Calculated properties

At the r2SCAN-D4//ωB97X-D3(BJ) level, the gas-phase dissociative ionization e⁻ + Ti(OiPr)2 → Ti(OiPr)⁺ + OiPr + 2 e⁻ (remark: not checked against measurements) shows a thermochemical threshold at 0 K of 10.79 eV.